Computed values

Formula & Space group & Case & Method & Remark & Result \\
\hline
BaPb$_2$BrF$_5$ & P4/nmm, tetragonal & - & r2SCAN meta-GGA & - & electron–LO-phonon coupling constant α$_e$ 3.65; polaron binding energy E$_{pol}$ (electron) 119 meV; polaron-renormalized electron effective mass 1.1 m0; Fröhlich α (holes) 7.38; average energy of the polar longitudinal-optic modes 31 meV \\
ZnInCrSe4 & Imma & at 300 K & r2SCAN meta-GGA & - & a-axis κ$_{ph}$ within one 100 nm crystallite 2.6 W m⁻¹ K⁻¹; single-grain lattice thermal conductivity κ$_l$ (b axis, 100 nm grain) 2.3 W m⁻¹ K⁻¹; intragranular κ$_{lat}$ along the c axis (grain size 100 nm) 2.2 W m⁻¹ K⁻¹ \\
CoTaTe$_2$ & P3m1, trigonal & valence-band holes & r2SCAN+SOC & The undoped crystal's own electrons and holes change the coefficient by 10 μV/K or more up to 10¹⁹ per cm³ at 600 K and up to 10²⁰ at 900 K, and the second set's often at heavier doping and lower temperature too. Those values hang on the gap, and on giving electrons and holes the same relaxation time. r2SCAN usually makes a gap too narrow. HSE06 gives these bands a gap of 0.70 eV & Seebeck coefficient at 900 K and a carrier concentration of 1e+18 cm⁻³ 26 μV/K; Seebeck coefficient at 900 K and a carrier concentration of 1e+19 cm⁻³ 66 μV/K; Seebeck coefficient at 900 K and a carrier concentration of 1e+20 cm⁻³ 233 μV/K; Seebeck coefficient at 900 K and a carrier concentration of 1e+21 cm⁻³ 124 μV/K \\
LiNi$_2$P$_3$O$_{10}$ & P2$_1$/m, monoclinic & - & r2SCAN+U & without LO-TO splitting & ω$_{max}$(Γ) 1250 cm-1 \\
GaTaO4 & C2/m & holes & r2SCAN+SOC & - & largest ratio of power factor to scattering time at 300 K 19 ×10¹⁰ W/(m K² s); largest ratio of power factor to scattering time at 600 K 31 ×10¹⁰ W/(m K² s); largest ratio of power factor to scattering time at 900 K 37 ×10¹⁰ W/(m K² s) \\
Sr$_3$AlP$_3$ & Pnma, orthorhombic & at T = 600 K & r2SCAN+rVV10 & - & lattice thermal conductivity 1.4 W m⁻¹ K⁻¹; monoisotopic lattice thermal conductivity 1.4 W m⁻¹ K⁻¹; phonon thermal conductivity κ$_{ph}$ in grains of size 100 nm 1.1 W m⁻¹ K⁻¹; lattice thermal diffusivity 0.89 mm²/s; isochoric volumetric heat capacity 1.56 MJ/(m³ K); heat-capacity-weighted mean anharmonic linewidth relative to frequency (%) 3.6 \\
Ba$_3$Hf$_2$Se$_7$ & I4/mmm, tetragonal & valence-band holes & HSE06+SOC & - & peak relaxation-time-normalized power factor at 300 K with S at least 100 μV K⁻¹ in absolute value 4.6 ×10¹⁰ W/(m K² s) \\
strontium fluoroberyllate & P2$_1$/c, monoclinic & valence-band holes & HSE06+SOC & The holes are so heavy that they may hop rather than move in bands, which the calculation assumes & Seebeck coefficient at 300 K and a carrier concentration of 1e+18 cm⁻³ 790 μV/K; Seebeck coefficient at 300 K and a carrier concentration of 1e+19 cm⁻³ 592 μV/K; Seebeck coefficient at 300 K and a carrier concentration of 1e+20 cm⁻³ 394 μV/K; Seebeck coefficient at 300 K and a carrier concentration of 1e+21 cm⁻³ 198 μV/K \\